HSE06 run on chalcopyrite-type CuPN2, (100) biaxial strain, ε_∥ = +1.6%, ε_⊥ = 0 (remark: doubtful) finished: harmonic mean of the directional hole effective masses = 1.600 m_0
LDA run on C20H17N3O3 in P1, #1, at 1 GPa (remark: doubtful) finished: harmonic mean of the directional hole effective masses = 9.256 m_0
r2SCAN run on HfO2 in Pbcn, #60, -0.75% [001] uniaxial strain (remark: doubtful) finished: harmonic mean of the directional hole effective masses = 2.862 m_0
LDA run on Ge4SeTe3 in Cm, #8 (remark: doubtful: the gap is so narrow that the bands may be inverted) finished: harmonic mean of the directional hole effective masses = 0.069 m_0
PBEsol run on BaAl2GeO6 in R-3, #148 finished: harmonic mean of the directional hole effective masses = 1.878 m_0
HSE06+D3 run on C4H3OsO4P in Cc, #9, at the lattice parameters of C4H3FeO4P (remark: doubtful: two programs disagree under rVV10) finished: harmonic mean of the directional hole effective masses = 5.691 m_0
PBEsol run on BaSrScBiO6 in R3 (remark: doubtful) finished: harmonic mean of the directional hole effective masses = 3.085 m_0
PBEsol run on Sc2InSbO6 in R3, #146 finished: harmonic mean of the directional hole effective masses = 2.351 m_0, Hill shear modulus = 59.46 GPa, VRH Young's modulus = 156.4 GPa, C11 = 256.5 GPa, C12 = 139.8 GPa
r2SCAN run on Sn2TiO4 in P42/mbc, #135, -1.5% [110] uniaxial strain finished: harmonic mean of the directional hole effective masses = 0.858 m_0, E_strained − E_unstrained = 1.453 meV atom⁻¹, uniaxial stress (+ tensile, − compressive) = -1.803 GPa
SOGGA run on scrutinyite-type SnO2, -4.5% (100) biaxial strain finished: harmonic mean of the directional hole effective masses = 1.199 m_0, median energy of optical excitations = 8.703 eV, E_strained − E_unstrained = 34.71 meV atom⁻¹, average in-plane stress (tensile positive) = -10.62 GPa
PBEsol run on Nb2Co2SiGe in P-4m2, #115, -2.4% [001] uniaxial strain finished: harmonic mean of the directional hole effective masses = 0.574 m_0, E_strained − E_unstrained = 7.879 meV atom⁻¹, uniaxial stress (+ tensile, − compressive) = -7.262 GPa
rVV10 run on C2H4N2Te2 in P21/c, #14, at the lattice parameters of C2H4N2Se2 (remark: doubtful) finished: harmonic mean of the directional hole effective masses = 0.828 m_0
r2SCAN+rVV10 run on Be2Mg3Se2Te3 in R3m, #160, -2% (0001) biaxial strain finished: harmonic mean of the directional hole effective masses = 0.468 m_0, E_strained − E_unstrained = 6.294 meV atom⁻¹, average in-plane stress (tensile positive) = -1.956 GPa
r2SCAN-L run on SrZrN2 in I-42d, #122, at 4.5 GPa finished: harmonic mean of the directional hole effective masses = 1.065 m_0
PBEsol run on Mg7CdO8 in R-3m, on the lattice of Mg7ZnO8 finished: harmonic mean of the directional hole effective masses = 1.453 m_0
LDA run on Li3TaO4 in Pmn21, #31, at 2.5 GPa finished: harmonic mean of the directional hole effective masses = 2.101 m_0
LAK run on MgIn2SiN4 in I-42m, #121, +1.6% (001) biaxial strain finished: harmonic mean of the directional hole effective masses = 0.914 m_0
GFN1-xTB (tight binding) run on C4Si in R3m finished: harmonic mean of the directional hole effective masses = 0.939 m_0
PBEsol run on Zn2Cd2SeTe3 in Amm2, #38 finished: harmonic mean of the directional hole effective masses = 0.138 m_0, median energy of optical excitations = 4.193 eV
HLE17 run on LiLaS2 in R-3m, #166 finished: harmonic mean of the directional hole effective masses = 1.631 m_0
r2SCAN run on Ba2CN2H2 in P-3m1 (remark: doubtful: two programs disagree under PBEsol) finished: harmonic mean of the directional hole effective masses = 1.421 m_0
r2SCAN run on Ga3Al2As4Sb in Cm, #8, at the lattice parameters of Ga3Al2P4Sb finished: harmonic mean of the directional hole effective masses = 0.215 m_0
PBEsol run on NbCoSi in F-43m, #216 finished: harmonic mean of the directional hole effective masses = 0.545 m_0, Hill shear modulus = 114.1 GPa, VRH Young's modulus = 289.9 GPa, C11 = 363.3 GPa, C12 = 133.2 GPa
r2SCAN+rVV10 run on CI3F in Pnma, #62, at 3 GPa (remark: doubtful) finished: harmonic mean of the directional hole effective masses = 0.845 m_0